First-principles data

ωB97M-V/SMD//B3LYP-D4 run on the first transition state in the aqueous oxidation of the Si-Si bond of SiH(OH)2-SiH3 (a cluster model of silicon) by H2O2 with F⁻, 3 further explicit waters, etchant at 1 mol/L, its parts already together, multistep oxidation; at this point: Si-O forms and H transfer finished: Wiberg bond index of the Si–Si bond to the leaving group = 0.91, partial charge on the central Si from IAO population analysis = 1.22 e, leaving-silicon IAO charge = 0.29 e, forming-bond Si–O Wiberg index = 0.29